Formula; Space group; Theory; DOS within ~0.2 eV of E_F [states/eV per atom]
SnTi3Zn2; P4/mmm, no. 123; optB88-vdW; 0.979
HfNZr3; Pm-3m, no. 221; sX-LDA; 0.829